First-principles data

[r2SCAN] tetragonal MnNiO5Sr2 (space group P4/mmm): cell volume per atom = 11.9 A^3/atom
[r2SCAN] Cs3Fe4(PO4)4 (space group P1): cell volume per atom = 17.3 A^3/atom
[r2SCAN] cubic CdLi2Sb (space group Fm-3m): cell volume per atom = 19.4 A^3/atom
[r2SCAN] orthorhombic Na2NbO6Sb (space group Imma): cell volume per atom = 13.9 A^3/atom